Simulation summary

tetragonal tantalum gold germanide Ta2Au2Ge [I4/mmm] by r2SCAN meta-GGA -> density 14.84 g/cm³, energy above competing phases 237 meV/atom, cohesive energy 5.33 eV/atom, states at Fermi level 0.36 per eV per atom
monoclinic cobalt nickel aluminum silicide Co3NiAlSi3 [P21], (0 1 2) slab, spin polarisation off by r2SCAN meta-GGA -> surface energy 2.23 J/m2